First-principles data

DFT (r2SCAN) gives Li₅Nb₆O₁₈ (P1, triclinic) a magnetization of 0.036 T. r2SCAN+rVV10 gives CsBaP₃ (C2/m, monoclinic) an electron effective mass of 1.10 m_0.